Calculated properties

| Formula | Space group | System | Theory | Remark | Result |
|---|---|---|---|---|---|
| KAu2SbSe4 | I-42m | using the KAg2SbSe4 cell parameters | BEEF-vdW | - | near-Fermi-level density of states (DOS, window half-width ≈ 0.2 eV) 0.274 states/eV per atom |
| Al2B3As3Sb2 | Imm2 | P = 16 GPa | LDA | - | near-Fermi-level density of states (DOS, window half-width ≈ 0.2 eV) 0.205 states/eV per atom |
| RhPt2Zn | Cmmm | (001) in-plane biaxial strain of -4.5% | WC | doubtful | near-Fermi-level density of states (DOS, window half-width ≈ 0.2 eV) 0.788 states/eV per atom |
| 1T-platinum ditelluride | - | (0001) in-plane biaxial strain of -0.8% | PBEsol | doubtful: it relaxed to a cell whose proportions differ from the given one's by over 8% | near-Fermi-level density of states (DOS, window half-width ≈ 0.2 eV) 0.427 states/eV per atom; mean Fermi speed 5.852 10⁵ m/s; E(ε) − E(0) 1.821 meV per atom; average of the two in-plane principal stresses (tension taken as positive) -1.351 GPa |
| fcc iridium | - | ε_[110] = -0.8%, uniaxial | HSE06 | - | near-Fermi-level density of states (DOS, window half-width ≈ 0.2 eV) 0.717 states/eV per atom; mean Fermi speed 9.596 10⁵ m/s |
| NbMoCN | P-6m2 | - | r2SCAN | - | near-Fermi-level density of states (DOS, window half-width ≈ 0.2 eV) 0.318 states/eV per atom |
| HfIrCu2 | P4/mmm | - | vdW-DF3-opt2 | - | near-Fermi-level density of states (DOS, window half-width ≈ 0.2 eV) 0.758 states/eV per atom; mean Fermi speed 3.430 10⁵ m/s |
| Ni2In2Sb | P-3m1 | on the lattice of Au2In2Sb | r2SCAN | - | near-Fermi-level density of states (DOS, window half-width ≈ 0.2 eV) 0.583 states/eV per atom |
| MoSbBi | I4/mmm | P = 1 GPa | r²SCAN-L | - | near-Fermi-level density of states (DOS, window half-width ≈ 0.2 eV) 0.559 states/eV per atom |
| AgGaTe2 (silver gallium telluride) | R-3m | using the InGaTe2 cell parameters | r²SCAN+D4 | - | near-Fermi-level density of states (DOS, window half-width ≈ 0.2 eV) 0.560 states/eV per atom; mean Fermi speed 5.616 10⁵ m/s |
| InSn | Pm-3m | - | LDA+SOC | - | near-Fermi-level density of states (DOS, window half-width ≈ 0.2 eV) 0.544 states/eV per atom; mean Fermi speed 12.26 10⁵ m/s |
| Ru3RhAl4 | Cmmm | - | BEEF-vdW | - | near-Fermi-level density of states (DOS, window half-width ≈ 0.2 eV) 0.687 states/eV per atom |